Task: estimate the GW (G0W0 from HSE06) result for Ag5ClTe2 (C2/m).
Answer: calculated band-gap energy 2.36 eV

Q: What does DD-PBE0 give for Al6SSe5 (P3m1) (+3% equibiaxial strain in (0001))?
A: The calculated band-gap energy is 1.98 eV.